Simulation summary

With LAK on r2SCAN geometries, we obtain for an O atom (bonded to 2 In and 2 Ga; 2.53 Å from the defect) at an O vacancy holding one H (charge -1; as H on metal; the missing O was bonded to 1 In, 1 Ga and 2 Zn; nearest metals Zn at 1.7 Å, Zn at 1.8 Å, Ga at 1.8 Å, In at 2.6 Å and Zn at 3.3 Å) in a-InGaZnO4 model prepared by cooling at 270 K/ps (remark: such values missed their lab check; a learned potential made the glass; it may ionize in a larger cell; metals trap two of the electrons, and in HSE06 such forms are almost never as stable as charge +1) a ¹⁷O NMR quadrupolar coupling parameter C_Q of 2.14 MHz.